Computed values

Crystal, Case, Functional, Remark, "Ge 3d5/2 core-level binding energy (CLBE, from the surface's pre-adsorption vacuum level, aligned to one measured peak) [eV]", XPS chemical shift of Ge 3d5/2 from the substrate component [eV], ΔBE_initial(Ge 3d5/2) vs. substrate peak [eV], Final-state contribution to the Ge 3d5/2 core-level shift relative to the substrate peak [eV]
unpassivated germanium (100) in the p(2×2) tilted-dimer structure, "surface Ge atom (bonded to 3 Ge, and to Cl of the adsorbate; 0.5 Å below the adsorbate-free surface's top heavy atom) beside the adsorbed product of the step AlCl3 → AlCl2* + Cl*, 0.78 nm⁻² coverage", r²SCAN ΔSCF on r²SCAN+rVV10 geometries, "its lab check passed, but had no case like this; a 3p hole stands in for the 3d one; the product may have lower forms", 34.33, 0.53, 0.34, 0.19